| Formula | Case | Method | Remark | Result |
|---|---|---|---|---|
| glassy HfSiO4 | reaction Si-O + NH3 → Si-NH2 + H-O of one molecule with one Si-O bond, one 1.59 Å bond selected for a low-lying TS, attacked Si [4 O], leaving O [1 Si, 1 Hf], angle 117° to the bond, at the saddle point | r²SCAN+rVV10 | a learned potential made the glass; other bonds change too; the attacked bond doesn't fully break | imaginary wavenumber with the rest of the glass held still 92 cm-1; distance from the attacked Si to the leaving O 1.69 Å; distance from the attacked Si to the molecule's N 2.45 Å; distance from the molecule's N to the transferred H 2.13 Å; distance from the leaving O to the transferred H 0.97 Å |
| BPSG dielectric containing three boron and two phosphorus atoms per 14 silicon atoms (represented by Si28B6P4O75) | reaction B-O + CH3OH → B-OCH3 + H-O of one molecule with one B-O bond, transition-state structure at a typical bond of length 1.35 Å, where the B under attack has 3 O neighbors and the departing O has 1 B and 1 Si, at 149° to the bond | r²SCAN+rVV10 | the glass is a bond-switching model; the attacked bond doesn't fully break | imaginary wavenumber with the rest of the glass held still 944 cm-1; distance from the attacked B to the leaving O 1.64 Å; distance from the attacked B to the molecule's O 1.53 Å; distance from the molecule's O to the transferred H 1.30 Å; distance from the leaving O to the transferred H 1.15 Å |
| glassy ZrSiO4 | reaction Zr-O + NH3 → Zr-NH2 + H-O of one molecule with one Zr-O bond, at one 1.93 Å bond picked for a low transition state and for a low product, with the attacked Zr bonded to 7 O, and the leaving O to 2 Zr at an angle of 116° to the bond, at the transition state | r²SCAN+rVV10 | a learned potential made the glass; other bonds change too; the attacked bond doesn't fully break | imaginary wavenumber with the rest of the glass held still 869 cm-1; distance from the attacked Zr to the leaving O 2.05 Å; distance from the attacked Zr to the molecule's N 2.45 Å; distance from the molecule's N to the transferred H 1.32 Å; distance from the leaving O to the transferred H 1.16 Å |
| glassy Ta3N5 | reaction Ta-N + H2 → Ta-H + H-N of one molecule with one Ta-N bond, at the TS, representative 2.01 Å Ta–N bond, attacked Ta with 6 N neighbours, leaving N with 4 Ta neighbours at 87°, 94°, 152° to the bond | r²SCAN+rVV10 | a learned potential made the glass; the attacked bond doesn't fully break | imaginary wavenumber with the rest of the glass held still 1328 cm-1; distance from the attacked Ta to the leaving N 2.02 Å; distance from the attacked Ta to the molecule's attacking H 2.04 Å; distance from the molecule's attacking H to the transferred H 1.04 Å; distance from the leaving N to the transferred H 1.38 Å |